Computed values

Task: estimate the TPSSh result for ordered MgZr0.5Ti0.5O3 (P21/c) (remark: doubtful: it includes the strain energy of another functional's geometry).
Answer: ΔH_mix relative to MgTiO3 (Pnma) and MgZrO3 (Pnma) 12.48 meV/atom